r2SCAN ΔSCF on r2SCAN+rVV10 geometries predicts that a surface W atom (bonded to 10 W, and to Al of the adsorbate; level with the adsorbate-free surface's top heavy atom) beside intact adsorbed AlCl3 on bare W(110) (coverage 0.88 per nm²) (remark: its lab check passed, but had no case like this; at best metastable, as a reacted form is lower) has a W 4f7/2 BE (vs. EF, one-point calibration to experiment) of 31.01 eV, an EB(W 4f7/2) − EB(substrate W 4f7/2) of -0.38 eV, a W 4f7/2 BE shift from the substrate line (initial-state part only) of -0.25 eV and a ΔBE_final(W 4f7/2) vs. substrate peak of -0.13 eV.